Simulation summary

crystal, method, remark, reaction energy (each species adsorbed separately) [eV]
the reaction (Cp)* + O* → cyclo[CCHCHCHCH]* + OH* on Mo(110), rev-vdW-DF2, not checked against measurements, 0.81